Calculated properties

Compound; Space group; System; Theory; Formation energy [eV per atom]
Ag1 Cs4 Cu1 F9 H1; Pmmm, #47; -; r²SCAN+U+rVV10; -2.4
Bi1 Cu3 O4; P-1, #2; -; r²SCAN+rVV10; -0.8
Ag2 F1 O1; P2_1/c, #14; -; r2SCAN; -0.6
As6 Mo1 Sn3; P2_1, #4; -; r²SCAN+rVV10; -0.1
Mg1 Mn2 P4 Rh2; P2_1/m, #11; -; r²SCAN+rVV10; -0.6
RbSmGaH7; P2/c; -; r2SCAN; -0.3
LaGa2P3; Amm2; -; r²SCAN+rVV10; -0.8
Mn(O2)(OH)2·4H2O; C2/c, #15; -; r²SCAN+U+rVV10; -1.1
Fe1 Rh2; I4/mmm, #139; -; r2SCAN; -0.1
K4 Te3 Zn1; P2_1/m, #11; non-spin-polarized; r2SCAN; -1.1
InAl3N4; I-42m; -; r2SCAN; -1.2
Ge1 Pt2 Si1; Pmn2_1, #31; -; r2SCAN; -0.6
lead polonide (PbPo); Fm-3m, #225; -; r²SCAN+rVV10; -0.3
Au1 O4 Ta1; Pbcm, #57; -; r2SCAN; -1.8
Ca4 O3; R-3m, #166; -; r2SCAN; -2.7
Mn3 Sc2 Si1; P6_3/mmc, #194; -; r2SCAN; -0.4